Relaxed structures from a DFT study of these cases:
- a Si dangling bond (backed by three N) with added SH near the interface of Si3N4 on the polar faces of GaN
- a Si dangling bond (backed by three N) near the interface of Si3N4 on the polar faces of GaN

They can include metastable forms and reference structures, such as a clean host or a free molecule. Learned potentials proposed many of the starting structures, and made any amorphous part.

A periodic cell (Ga75H21N146SSi50, charge +1, net moment 1 μB), relaxed in r2SCAN:
293
Lattice="11.4786 0 0 -0.4415 11.4701 0 -0.2932 -0.2245 23.9293" pbc="T T T"
H 5.29 8.224 0.019
H 7.285 10.26 0.027
N 10.162 1.235 0.443
N 0.032 6.628 0.533
N 9.179 4.405 0.681
N 1.688 0.43 0.837
N 6.991 1.965 0.787
N 3.836 2.703 0.834
N 0.763 3.566 0.828
N 6.139 4.968 0.782
N 2.175 8.86 0.846
N 10.541 9.635 0.785
N 4.303 11.082 0.775
N 3.066 5.776 0.922
N 8.302 7.362 0.94
N 5.277 8.125 1.031
N 7.431 10.405 1.015
Ga 8.737 2.495 1.258
Ga 9.242 10.978 1.326
Ga 6.533 0.266 1.441
Ga 0.404 1.675 1.361
Ga 5.687 3.146 1.439
Ga 10.951 4.873 1.417
Ga 4.774 6.283 1.449
Ga 1.77 7.043 1.374
Ga 10.137 7.841 1.355
Ga 0.84 10.184 1.395
Ga 3.373 0.889 1.463
Ga 2.578 4.06 1.47
Ga 7.859 5.564 1.474
Ga 7.029 8.634 1.621
Ga 3.903 9.365 1.555
N 0.359 1.743 3.335
N 8.796 2.504 3.269
N 10.968 4.832 3.335
N 10.111 7.847 3.314
N 9.224 10.941 3.302
N 6.535 0.196 3.397
N 3.476 0.948 3.408
N 5.654 3.258 3.381
N 2.572 4.004 3.406
N 7.877 5.551 3.388
N 4.817 6.315 3.405
N 1.697 7.089 3.352
N 0.815 10.124 3.365
N 7.017 8.618 3.51
N 3.902 9.375 3.459
Ga 1.682 0.451 3.997
Ga 10.096 1.239 3.996
Ga 7.016 1.991 3.97
Ga 3.899 2.732 4.04
Ga 0.802 3.509 4.002
Ga 9.213 4.266 3.988
Ga 6.107 5.028 4.036
Ga 3.025 5.806 3.998
Ga -0.051 6.6 4.021
Ga 8.363 7.333 4.039
Ga 2.115 8.864 4.043
Ga 10.532 9.648 3.984
Ga 7.463 10.439 4.028
Ga 5.233 8.089 4.078
Ga 4.348 11.168 4.078
N 7.009 1.987 5.935
N 9.217 4.274 5.935
N 10.53 9.648 5.94
N 1.689 0.458 5.965
N 10.096 1.225 5.957
N 3.902 2.744 5.983
N 0.811 3.511 5.953
N 6.117 5.032 5.97
N 3.022 5.805 5.955
N -0.063 6.581 5.964
N 8.349 7.342 5.972
N 5.228 8.095 6.006
N 2.127 8.874 5.983
N 7.456 10.42 5.972
N 4.345 11.165 6.014
Ga 6.562 0.211 6.613
Ga 3.445 0.967 6.632
Ga 0.382 1.732 6.629
Ga 8.766 2.492 6.59
Ga 5.674 3.243 6.599
Ga 2.576 4.024 6.608
Ga 10.982 4.788 6.595
Ga 7.888 5.551 6.573
Ga 4.785 6.299 6.609
Ga 1.712 7.084 6.604
Ga 10.108 7.878 6.61
Ga 7.008 8.626 6.584
Ga 3.894 9.372 6.62
Ga 0.808 10.153 6.631
Ga 9.22 10.914 6.617
N 8.761 2.496 8.54
N 5.667 3.236 8.548
N 10.994 4.79 8.544
N 7.882 5.564 8.506
N 1.719 7.087 8.542
N 6.999 8.627 8.524
N 6.549 0.195 8.569
N 3.445 0.968 8.584
N 0.391 1.728 8.6
N 2.578 4.018 8.564
N 4.789 6.287 8.553
N 10.113 7.905 8.555
N 3.892 9.357 8.556
N 0.819 10.151 8.599
N 9.218 10.91 8.573
Ga 9.207 4.299 9.13
Ga -0.053 6.599 9.142
Ga 8.337 7.354 9.122
Ga 5.236 8.083 9.142
Ga 10.088 1.228 9.198
Ga 6.996 1.98 9.191
Ga 3.898 2.751 9.22
Ga 0.833 3.513 9.245
Ga 6.13 5.017 9.159
Ga 3.014 5.799 9.203
Ga 2.135 8.859 9.225
Ga 7.448 10.396 9.188
Ga 4.318 11.141 9.177
Ga 1.708 0.444 9.291
Ga 10.548 9.68 9.287
N 8.346 7.376 11.036
N 10.066 1.242 11.136
N 9.199 4.339 11.052
N 6.143 4.985 11.11
N -0.058 6.633 11.059
N 5.246 8.046 11.078
N 4.276 11.092 11.112
N 6.995 1.961 11.157
N 3.898 2.756 11.178
N 0.828 3.526 11.243
N 3.006 5.798 11.151
N 2.147 8.83 11.181
N 7.434 10.392 11.154
N 1.721 0.43 11.277
N 10.557 9.742 11.317
Ga 6.48 0.152 11.701
Ga 8.776 2.563 11.695
Ga 10.96 4.866 11.651
Ga 7.874 5.622 11.711
Ga 4.799 6.251 11.701
Ga 10.094 7.897 11.726
Ga 6.999 8.587 11.699
Ga 3.933 9.281 11.749
Ga 5.673 3.219 11.771
Ga 1.676 7.048 11.813
Ga 3.497 0.963 11.862
Ga 0.35 1.712 11.857
Ga 2.603 4.048 11.916
Ga 9.13 10.999 11.864
Ga 0.929 10.101 12.006
H 0.2 1.528 13.395
N 6.103 -0.022 13.529
H 3.807 1.133 13.45
N 8.944 2.948 13.547
N 10.788 5.196 13.583
N 8.077 5.772 13.628
N 5.005 6.096 13.601
N 9.999 7.816 13.623
N 6.982 8.277 13.59
N 1.406 7.108 13.741
N 4.058 8.672 13.743
N 2.956 4.256 13.808
N 9.028 -0.012 13.924
N 5.579 3.13 13.867
H -0.021 4.531 13.999
N 1.564 9.799 13.953
H 6.552 3.374 14.089
Si 9.144 4.568 14.077
Si 8.402 7.414 14.138
H 4.262 9.611 14.123
Si 5.495 7.605 14.191
Si -0.221 6.829 14.259
H 0.44 2.663 14.442
Si 4.569 4.641 14.356
Si 5.591 1.312 14.543
Si 2.385 8.324 14.477
H 9.324 10.959 14.473
Si 6.96 11.166 14.597
Si 8.83 1.706 14.701
N 0.542 3.396 15.151
Si 0.889 10.588 15.24
N 7.247 1.362 15.26
Si 2.157 3.909 15.275
N 1.517 0.798 15.486
N 9.193 4.324 15.746
N 10.666 10.638 15.669
N 8.472 7.854 15.842
N 4.649 0.458 15.884
N 10.087 1.829 15.906
N 3.342 2.745 15.866
N 5.696 7.637 15.904
N 6.58 10.166 15.902
N -0.392 6.78 16.009
N 4.716 4.822 16.087
Si 10.6 3.453 16.168
N 2.802 8.025 16.167
Si -0.107 0.799 16.268
Si 3.015 1.161 16.261
H 9.04 5.119 16.352
N 1.95 5.246 16.409
Si 7.043 8.587 16.414
Si 9.802 7.579 16.889
Si 4.376 7.915 16.897
N 1.287 10.023 16.882
Si 5.267 10.855 16.89
H 6.427 2.042 17.04
Si 4.554 3.332 16.972
Si 0.488 5.746 17.147
Si 3.45 5.385 17.201
Si -0.364 10.192 17.289
N 4.245 9.573 17.507
N 11.065 4.202 17.608
Si 2.507 9.158 17.585
N 5.707 2.347 17.703
H 6.797 6.027 17.817
N 2.594 1.33 17.914
N 10.304 8.909 17.933
N -0.14 0.313 17.994
N 6.861 0.113 18.145
N 9.383 6.43 18.081
N 4.065 6.682 18.098
N 7.124 8.783 18.121
N 3.506 3.976 18.191
H 2.037 0.59 18.314
H 8.768 2.121 18.592
N 0.581 6.742 18.578
Si 7.911 5.98 18.777
Si 2.662 2.704 18.926
Si 7.395 10.372 18.855
Si 10.06 3.876 19.044
Si 5.924 1.252 19.124
N 9.639 2.196 19.114
N 8.352 4.42 19.332
N 2.093 8.837 19.316
Si 10.371 0.682 19.411
Si 10.549 6.502 19.367
N 8.992 10.672 19.497
Si 10.11 9.289 19.633
Si 6.519 8.155 19.654
Si 4.272 6.292 19.838
N 4.978 -0.071 19.926
Si 1.587 7.257 19.916
N 1.29 3.013 19.953
N 3.796 2.275 20.116
N 5.427 4.84 20.082
N 10.919 4.967 20.072
N 4.888 8.001 20.128
N 2.543 5.839 20.227
N 7.466 6.861 20.225
N 9.88 7.765 20.312
N 6.659 9.771 20.292
N 6.405 2.444 20.355
Si 7.11 4.012 20.41
N 2.132 0.301 20.491
Si 1.115 4.641 20.597
N -0.034 9.871 20.6
Si 1.71 10.045 20.568
Si 4.897 3.319 20.736
Si 3.766 0.709 20.784
Si 4.786 9.751 20.754
Si 1.124 1.582 21.045
N 10.984 0.93 21.131
H -0.392 10.685 21.115
N 0.697 7.353 21.546
Si 8.676 7.358 21.457
H 0.166 8.225 21.513
N 3.139 9.858 21.645
Si 7.249 10.085 21.904
N 8.363 0.267 22.158
N 7.332 4.313 22.168
N 0.776 4.821 22.314
H 5.895 7.219 22.32
N 8.15 8.706 22.324
N 4.526 3.558 22.405
N 9.533 6.016 22.352
S 4.799 6.433 22.397
N 5.521 10.119 22.38
N 4.062 0.898 22.463
Si 9.801 1.248 22.499
N 1.667 2.284 22.53
N 10.108 3.029 22.514
H 7.573 0.789 22.556
Si -0.168 6.23 22.638
Si 8.963 4.393 22.838
Si 4.041 10.789 22.95
Si 3.409 2.352 23.045
Si 0.375 3.344 23.036
Si 5.781 4.59 22.989
H 10.19 9.4 23.692
H 1.956 8.644 23.754
H 7.954 7.316 23.861

A periodic cell (Ga75H21N146SSi50, charge +1, net moment 1 μB), relaxed in r2SCAN:
293
Lattice="11.4786 0 0 -0.4415 11.4701 0 -0.2932 -0.2245 23.9293" pbc="T T T"
N 10.168 1.224 0.431
N 0.035 6.615 0.541
N 9.186 4.392 0.686
N 1.695 0.416 0.818
N 7.001 1.93 0.768
N 3.842 2.694 0.835
N 0.77 3.559 0.831
N 6.141 4.928 0.806
N 2.169 8.835 0.825
N 10.548 9.623 0.782
N 4.293 11.06 0.753
N 3.053 5.756 0.867
N 8.312 7.328 0.932
N 5.279 8.066 1.009
N 7.455 10.371 0.993
Ga 8.738 2.48 1.252
Ga 10.126 7.832 1.35
Ga 9.254 10.961 1.341
Ga 6.551 0.229 1.412
Ga 0.407 1.656 1.352
Ga 5.71 3.127 1.423
Ga 10.943 4.857 1.424
Ga 4.832 6.289 1.44
Ga 1.728 7.06 1.41
Ga 0.847 10.171 1.384
Ga 3.376 0.872 1.462
Ga 2.567 3.997 1.5
Ga 7.854 5.539 1.484
Ga 3.938 9.292 1.484
Ga 6.994 8.584 1.564
N 0.366 1.728 3.325
N 8.8 2.487 3.261
N 10.971 4.815 3.338
N 1.707 7.059 3.346
N 10.117 7.831 3.308
N 9.234 10.928 3.305
N 6.542 0.169 3.369
N 3.478 0.934 3.4
N 5.661 3.227 3.372
N 2.576 3.997 3.402
N 7.876 5.532 3.395
N 4.793 6.268 3.395
N 3.902 9.356 3.415
N 0.82 10.106 3.353
N 7.025 8.597 3.479
Ga 1.686 0.433 3.993
Ga 10.1 1.226 3.996
Ga 7.02 1.963 3.96
Ga 3.912 2.712 4.037
Ga 0.8 3.492 4.005
Ga 9.211 4.248 3.99
Ga 6.104 4.999 4.03
Ga 3.029 5.786 4.032
Ga -0.054 6.583 4.023
Ga 8.361 7.32 4.029
Ga 5.234 8.066 4.031
Ga 2.13 8.855 4.027
Ga 10.538 9.631 3.982
Ga 7.465 10.409 4.009
Ga 4.354 11.139 4.051
N 7.012 1.971 5.925
N 9.221 4.26 5.934
N 10.534 9.635 5.935
N 1.692 0.445 5.957
N 10.1 1.214 5.953
N 3.903 2.732 5.976
N 0.815 3.498 5.95
N 6.118 5.017 5.964
N 3.02 5.791 5.967
N -0.06 6.57 5.96
N 8.351 7.33 5.963
N 5.229 8.079 5.974
N 2.13 8.86 5.967
N 7.459 10.406 5.957
N 4.349 11.15 5.992
Ga 6.564 0.196 6.603
Ga 3.451 0.951 6.623
Ga 0.384 1.719 6.628
Ga 8.767 2.479 6.589
Ga 5.679 3.228 6.595
Ga 2.579 4.007 6.615
Ga 10.984 4.776 6.595
Ga 7.889 5.54 6.567
Ga 4.792 6.291 6.604
Ga 1.712 7.077 6.607
Ga 10.107 7.868 6.606
Ga 7.005 8.613 6.569
Ga 3.902 9.357 6.604
Ga 0.812 10.14 6.625
Ga 9.22 10.901 6.61
N 8.762 2.49 8.536
N 5.67 3.229 8.541
N 10.997 4.784 8.541
N 7.883 5.558 8.5
N 4.792 6.283 8.545
N 1.719 7.083 8.539
N 6.999 8.621 8.512
N 3.895 9.35 8.542
N 6.55 0.188 8.559
N 3.448 0.961 8.573
N 0.393 1.722 8.596
N 2.579 4.011 8.563
N 10.114 7.899 8.55
N 0.821 10.144 8.591
N 9.219 10.904 8.567
Ga 9.208 4.295 9.128
Ga -0.052 6.595 9.142
Ga 8.336 7.349 9.117
Ga 5.238 8.078 9.137
Ga 10.089 1.222 9.196
Ga 6.997 1.973 9.188
Ga 3.901 2.743 9.218
Ga 0.835 3.508 9.246
Ga 6.132 5.011 9.156
Ga 3.017 5.795 9.2
Ga 2.138 8.855 9.222
Ga 7.447 10.39 9.183
Ga 4.32 11.134 9.171
Ga 1.711 0.438 9.286
Ga 10.549 9.675 9.283
N 9.201 4.34 11.05
N 8.346 7.377 11.031
N 10.067 1.243 11.134
N 6.143 4.985 11.104
N 3.008 5.8 11.142
N -0.057 6.633 11.058
N 5.248 8.047 11.071
N 7.433 10.393 11.15
N 4.278 11.092 11.106
N 6.996 1.961 11.154
N 3.899 2.756 11.171
N 0.828 3.526 11.24
N 2.148 8.832 11.177
N 1.722 0.43 11.269
N 10.557 9.743 11.312
Ga 6.479 0.154 11.703
Ga 8.777 2.565 11.696
Ga 10.962 4.867 11.653
Ga 7.873 5.623 11.71
Ga 4.8 6.253 11.698
Ga 10.094 7.898 11.725
Ga 7 8.588 11.697
Ga 3.934 9.282 11.744
Ga 5.672 3.22 11.77
Ga 1.678 7.049 11.813
Ga 3.497 0.964 11.859
Ga 0.352 1.711 11.855
Ga 2.604 4.052 11.918
Ga 9.129 11 11.861
Ga 0.93 10.104 12.003
H 3.8 1.135 13.446
H 0.207 1.522 13.392
N 6.098 -0.009 13.532
N 8.948 2.956 13.547
N 10.794 5.204 13.585
N 8.081 5.78 13.626
N 5.011 6.106 13.595
N 9.999 7.825 13.623
N 6.984 8.287 13.589
N 1.403 7.129 13.736
N 4.059 8.684 13.738
N 2.946 4.277 13.793
N 9.022 0 13.926
N 5.575 3.141 13.855
H -0.015 4.54 14.002
N 1.567 9.82 13.953
H 6.546 3.388 14.084
Si 9.149 4.577 14.077
Si 8.402 7.422 14.137
H 4.265 9.623 14.114
Si 5.495 7.613 14.187
Si 4.553 4.652 14.344
Si -0.217 6.841 14.256
H 0.435 2.664 14.448
Si 5.58 1.329 14.545
Si 2.384 8.341 14.47
H 9.317 10.97 14.475
Si 6.955 11.182 14.6
Si 8.826 1.719 14.704
N 0.545 3.397 15.155
Si 0.889 10.602 15.241
N 7.242 1.378 15.261
Si 2.169 3.905 15.258
N 1.516 0.81 15.501
N 9.198 4.335 15.746
N 10.663 10.65 15.67
N 3.363 2.741 15.844
N 8.471 7.863 15.845
N 4.648 0.462 15.89
N 10.083 1.84 15.913
N 5.695 7.654 15.902
N 6.585 10.183 15.911
N -0.387 6.794 16.009
N 4.707 4.837 16.076
Si 10.605 3.464 16.172
N 2.803 8.046 16.162
Si -0.109 0.812 16.269
Si 3.017 1.178 16.27
H 9.039 5.128 16.353
N 1.949 5.254 16.391
Si 7.043 8.599 16.416
Si 9.804 7.589 16.887
Si 4.375 7.93 16.892
N 1.282 10.032 16.886
Si 5.264 10.871 16.89
H 6.413 2.058 17.035
Si 4.538 3.348 16.966
Si 0.498 5.756 17.142
Si 3.444 5.394 17.189
Si -0.369 10.203 17.287
N 4.246 9.587 17.52
N 11.068 4.214 17.614
Si 2.508 9.171 17.579
N 5.701 2.371 17.703
H 6.804 6.054 17.839
N 2.599 1.346 17.926
N 10.296 8.923 17.935
N -0.147 0.321 17.999
N 9.395 6.439 18.081
N 4.057 6.696 18.089
N 7.116 8.797 18.128
N 6.854 0.138 18.153
N 3.502 4.005 18.193
H 2.019 0.62 18.317
H 8.772 2.143 18.596
N 0.602 6.752 18.58
Si 7.925 6.001 18.791
Si 7.386 10.388 18.844
Si 2.672 2.735 18.921
Si 5.933 1.3 19.128
N 9.639 2.212 19.126
Si 10.065 3.892 19.054
N 2.102 8.856 19.323
Si 10.368 0.695 19.412
N 8.36 4.444 19.353
Si 10.567 6.51 19.36
N 8.98 10.682 19.515
Si 10.111 9.295 19.635
Si 6.521 8.163 19.669
Si 4.273 6.297 19.816
Si 1.599 7.273 19.928
N 4.993 -0.057 19.961
N 1.302 3.031 19.96
N 3.811 2.312 20.119
N 10.935 4.981 20.084
N 4.886 8.004 20.131
N 5.428 4.915 20.165
N 7.493 6.897 20.233
N 2.561 5.868 20.26
N 9.911 7.768 20.311
N 6.638 9.8 20.293
N 6.397 2.486 20.363
Si 7.118 4.048 20.445
N 2.145 0.32 20.503
Si 1.134 4.661 20.602
N -0.034 9.894 20.594
Si 1.701 10.065 20.56
Si 4.751 9.738 20.689
Si 3.774 0.754 20.772
Si 4.894 3.38 20.756
Si 1.132 1.603 21.045
N 10.991 0.945 21.133
H -0.394 10.703 21.116
Si 8.699 7.381 21.456
H 0.168 8.238 21.531
N 0.71 7.374 21.569
N 3.138 9.862 21.65
Si 7.376 10.137 21.832
N 8.356 0.323 22.137
N 7.351 4.311 22.186
N 0.806 4.84 22.332
N 8.273 8.803 22.281
N 4.521 3.622 22.424
N 9.542 6.034 22.363
N 5.521 10.052 22.413
N 4.088 0.927 22.454
Si 9.818 1.274 22.499
N 1.684 2.298 22.533
N 10.132 3.048 22.518
H 7.568 0.828 22.566
Si -0.168 6.242 22.64
S 5.176 6.71 22.642
Si 8.962 4.403 22.844
H 5.474 9.131 22.881
Si 3.956 10.816 22.946
Si 3.434 2.391 23.043
Si 0.386 3.353 23.037
Si 5.778 4.73 22.985
H 1.925 8.59 23.732
H 10.174 9.391 23.69
H 2.768 5.525 23.773
H 7.927 7.203 23.851
H 7.156 9.994 23.925

A periodic cell (Ga75H21N146SSi50, charge +2), relaxed in r2SCAN:
293
Lattice="11.4786 0 0 -0.4415 11.4701 0 -0.2932 -0.2245 23.9293" pbc="T T T"
H 5.29 8.233 0.014
H 7.285 10.26 0.027
N 10.162 1.235 0.442
N 0.033 6.63 0.532
N 9.177 4.406 0.68
N 6.989 1.968 0.781
N 3.837 2.706 0.834
N 0.761 3.568 0.829
N 6.137 4.975 0.777
N 2.177 8.862 0.843
N 10.541 9.637 0.782
N 4.302 11.084 0.775
N 1.687 0.436 0.869
N 3.067 5.779 0.916
N 8.302 7.364 0.939
N 5.277 8.125 1.025
N 7.43 10.406 1.014
Ga 8.734 2.497 1.262
Ga 9.241 10.978 1.328
Ga 6.536 0.269 1.443
Ga 0.393 1.687 1.369
Ga 5.689 3.15 1.441
Ga 10.948 4.876 1.42
Ga 1.77 7.045 1.376
Ga 10.136 7.843 1.357
Ga 0.838 10.175 1.396
Ga 3.386 0.895 1.472
Ga 2.577 4.063 1.472
Ga 7.86 5.568 1.475
Ga 4.774 6.287 1.455
Ga 7.029 8.635 1.622
Ga 3.905 9.365 1.557
N 0.36 1.745 3.337
N 8.797 2.506 3.268
N 10.968 4.834 3.335
N 10.112 7.849 3.313
N 9.225 10.943 3.301
N 6.535 0.199 3.397
N 3.476 0.951 3.411
N 5.655 3.261 3.379
N 2.573 4.008 3.405
N 7.877 5.553 3.387
N 4.817 6.317 3.406
N 1.698 7.091 3.35
N 0.817 10.128 3.362
N 7.017 8.62 3.51
N 3.903 9.377 3.458
Ga 1.683 0.453 4.001
Ga 10.094 1.24 3.999
Ga 7.017 1.994 3.973
Ga 3.901 2.737 4.041
Ga 0.802 3.513 4.004
Ga 9.213 4.268 3.989
Ga 6.108 5.03 4.038
Ga 3.026 5.81 4.003
Ga -0.051 6.602 4.022
Ga 8.363 7.335 4.04
Ga 2.117 8.866 4.043
Ga 10.531 9.65 3.985
Ga 7.463 10.44 4.029
Ga 5.234 8.091 4.081
Ga 4.351 11.169 4.08
N 7.01 1.989 5.936
N 9.218 4.275 5.935
N 10.532 9.649 5.939
N 1.69 0.459 5.966
N 10.097 1.227 5.957
N 3.902 2.746 5.984
N 0.813 3.512 5.954
N 6.118 5.033 5.971
N 3.023 5.806 5.957
N -0.062 6.583 5.964
N 8.35 7.343 5.972
N 5.229 8.097 6.007
N 2.127 8.876 5.983
N 7.458 10.422 5.972
N 4.346 11.167 6.015
Ga 6.564 0.213 6.613
Ga 3.446 0.969 6.632
Ga 0.382 1.734 6.629
Ga 8.767 2.494 6.591
Ga 5.676 3.244 6.6
Ga 2.578 4.025 6.61
Ga 10.982 4.79 6.594
Ga 7.889 5.553 6.573
Ga 4.787 6.301 6.611
Ga 1.713 7.085 6.605
Ga 10.109 7.88 6.609
Ga 7.009 8.627 6.584
Ga 3.896 9.373 6.62
Ga 0.809 10.154 6.631
Ga 9.221 10.915 6.616
N 8.763 2.497 8.541
N 5.668 3.237 8.55
N 10.996 4.79 8.545
N 7.883 5.565 8.507
N 1.721 7.087 8.543
N 7 8.627 8.524
N 6.55 0.195 8.569
N 3.446 0.97 8.585
N 0.393 1.729 8.601
N 2.579 4.019 8.566
N 4.79 6.288 8.555
N 10.114 7.905 8.555
N 3.894 9.357 8.557
N 0.821 10.152 8.6
N 9.22 10.911 8.573
Ga 9.208 4.3 9.128
Ga -0.052 6.6 9.14
Ga 8.338 7.355 9.12
Ga 5.238 8.084 9.14
Ga 10.09 1.228 9.197
Ga 6.998 1.98 9.189
Ga 3.9 2.751 9.218
Ga 0.834 3.514 9.243
Ga 6.132 5.018 9.157
Ga 3.016 5.8 9.201
Ga 2.136 8.86 9.223
Ga 7.45 10.396 9.185
Ga 4.32 11.142 9.173
Ga 1.709 0.446 9.29
Ga 10.549 9.681 9.283
N 8.348 7.377 11.037
N 10.069 1.243 11.137
N 9.201 4.338 11.052
N 6.145 4.985 11.111
N -0.056 6.633 11.06
N 5.248 8.045 11.079
N 4.277 11.093 11.11
N 6.997 1.959 11.158
N 3.901 2.756 11.181
N 0.831 3.527 11.245
N 3.009 5.797 11.155
N 2.148 8.829 11.182
N 7.437 10.391 11.151
N 1.725 0.432 11.282
N 10.558 9.742 11.316
Ga 10.96 4.866 11.648
Ga 6.483 0.149 11.695
Ga 8.778 2.562 11.693
Ga 7.876 5.622 11.705
Ga 4.803 6.251 11.696
Ga 10.095 7.898 11.722
Ga 7.002 8.588 11.696
Ga 3.935 9.281 11.742
Ga 5.678 3.219 11.764
Ga 1.677 7.048 11.807
Ga 3.502 0.961 11.857
Ga 0.35 1.712 11.858
Ga 2.605 4.045 11.907
Ga 9.132 10.999 11.859
Ga 0.927 10.102 11.996
H 0.202 1.534 13.399
N 6.103 -0.038 13.524
H 3.844 1.143 13.455
N 8.938 2.947 13.548
N 10.785 5.196 13.583
N 8.074 5.774 13.627
N 5.006 6.094 13.602
N 10 7.814 13.622
N 6.981 8.278 13.591
N 1.411 7.101 13.744
N 4.058 8.669 13.743
N 2.966 4.255 13.818
N 9.027 -0.014 13.923
N 5.581 3.128 13.87
H -0.027 4.528 13.996
N 1.559 9.79 13.954
H 6.558 3.363 14.091
Si 9.14 4.567 14.076
Si 8.402 7.416 14.137
H 4.265 9.609 14.117
Si 5.496 7.608 14.191
Si -0.225 6.825 14.26
H 0.439 2.668 14.439
Si 4.588 4.636 14.361
Si 5.582 1.3 14.524
Si 2.39 8.324 14.474
H 9.323 10.957 14.47
Si 6.96 11.16 14.593
Si 8.824 1.702 14.698
N 0.538 3.399 15.152
Si 0.885 10.581 15.241
N 7.239 1.355 15.253
Si 2.146 3.921 15.284
N 1.515 0.793 15.485
N 9.188 4.325 15.746
N 10.663 10.633 15.672
N 8.474 7.854 15.843
N 4.641 0.457 15.88
N 10.082 1.827 15.906
N 3.325 2.755 15.878
N 5.698 7.633 15.905
N 6.575 10.162 15.901
N -0.391 6.78 16.011
N 4.724 4.819 16.09
Si 10.593 3.452 16.168
N 2.809 8.031 16.167
Si -0.114 0.796 16.265
Si 3.011 1.156 16.256
H 9.035 5.121 16.351
N 1.95 5.253 16.412
Si 7.045 8.585 16.413
Si 9.802 7.579 16.89
Si 4.381 7.911 16.9
N 1.287 10.022 16.884
Si 5.267 10.857 16.886
H 6.428 2.032 17.032
Si 4.565 3.331 16.973
Si 0.483 5.744 17.149
Si 3.453 5.382 17.201
Si -0.365 10.191 17.291
N 4.244 9.57 17.514
N 11.064 4.2 17.608
Si 2.503 9.156 17.59
N 5.709 2.338 17.697
H 6.795 6.026 17.818
N 2.591 1.329 17.911
N 10.307 8.906 17.937
N -0.139 0.312 17.994
N 6.856 0.107 18.145
N 9.384 6.43 18.084
N 4.066 6.678 18.099
N 7.126 8.78 18.121
N 3.511 3.97 18.189
H 1.994 0.606 18.288
H 8.771 2.118 18.58
N 0.581 6.736 18.583
Si 7.911 5.977 18.776
Si 2.66 2.7 18.928
Si 7.396 10.369 18.855
Si 10.057 3.872 19.043
Si 5.923 1.25 19.124
N 9.636 2.194 19.113
N 8.351 4.418 19.331
N 2.092 8.834 19.317
Si 10.369 0.681 19.412
Si 10.547 6.5 19.371
N 8.99 10.67 19.496
Si 10.109 9.289 19.635
Si 6.524 8.155 19.653
Si 4.271 6.286 19.835
N 4.977 -0.071 19.926
Si 1.586 7.255 19.919
N 1.29 3.01 19.954
N 3.798 2.272 20.112
N 5.425 4.841 20.087
N 10.917 4.963 20.073
N 4.888 7.994 20.128
N 2.546 5.836 20.225
N 7.468 6.86 20.226
N 9.877 7.764 20.316
N 6.656 9.769 20.291
N 6.402 2.445 20.35
Si 7.114 4.01 20.411
N 2.129 0.301 20.486
Si 1.11 4.635 20.6
N -0.035 9.867 20.603
Si 1.708 10.045 20.567
Si 4.896 3.316 20.739
Si 3.762 0.707 20.783
Si 4.787 9.759 20.757
Si 1.12 1.578 21.046
N 10.981 0.927 21.131
H -0.394 10.681 21.119
N 0.695 7.347 21.541
Si 8.675 7.355 21.463
H 0.17 8.223 21.513
N 3.139 9.861 21.642
Si 7.249 10.087 21.905
N 8.36 0.268 22.158
N 7.33 4.312 22.166
N 0.776 4.818 22.315
H 5.881 7.234 22.334
N 8.145 8.705 22.323
N 4.523 3.559 22.403
N 9.533 6.013 22.351
S 4.79 6.438 22.385
N 5.52 10.12 22.379
N 4.058 0.898 22.462
Si 9.798 1.248 22.502
N 1.662 2.277 22.534
N 10.107 3.029 22.513
H 7.573 0.787 22.569
Si -0.169 6.227 22.642
Si 8.962 4.391 22.84
Si 3.406 2.352 23.048
Si 0.37 3.341 23.038
Si 5.78 4.588 22.989
Si 4.041 10.791 22.952
H 10.189 9.4 23.69
H 1.959 8.643 23.751
H 7.952 7.318 23.86
